{"formula": "Ru at the bcc W Σ5 (210)[001] symmetric tilt GB", "case": "1 solute atom per 0.90 nm²", "xc": "r2SCAN", "remark": "not checked against measurements", "solute energy at the most stable free-surface site on either side of the fracture, relative to substitutional solution in bulk W (negative = segregates) [eV]": -1.83}
{"formula": "Cu at the coincidence interface of W(001) with TiN(001)", "case": "one solute atom per 0.80 nm², matched at 8:9 surface cells, rotated by 45°, TiN strained by -0.2% and -0.2%", "xc": "r2SCAN", "remark": "not checked against measurements; an idealized interface, with no sites tried inside the TiN", "E_seg^FS, solute from a bulk substitutional site in W to the TiN fracture surface (negative = binding) [eV]": 0.69}